Calculated properties

PBEsol+U+SOC predicts that MnK2GeF6 [R-3] (-2% biaxial strain in the (0001) plane) has a net magnetic moment μ of 0.50 μB/atom.